HSE06 gives three-coordinate Sb bonded to three Si atoms in place of a dangling-bond C near the boundary between SiO2 and the ±(0001) faces of 4H-SiC (1.0 Å from the SiO2/4H-SiC(000-1) C-face interface (interface 2), on the 4H-SiC side) (remark: one site in one model; shallow levels aren't counted; its depth differs with its charge) a lowest-formation-energy charge state with the Fermi level at the valence band edge of 4H-SiC of 1 e and a stable charge state for E_F at the 4H-SiC conduction band minimum of 0.00 e.